Computed values

When the Sb-Al pair (SbSn–AlSn) in tetragonal rutile tin(IV) oxide (charge +1, spin 1/2, about C1 symmetry, nucleus: Sn with 6 O at 2.06 to 2.09 Å, 3.67 Å from the atom with the most spin) is calculated with HSE06 (remark: the isotropic part lacks core polarization), the principal ¹¹⁹Sn hyperfine value (smallest in size) is 20.5 MHz, the principal ¹¹⁹Sn hyperfine value (middle in size) is 21.5 MHz and the principal ¹¹⁹Sn hyperfine value (largest in size) is 22.0 MHz.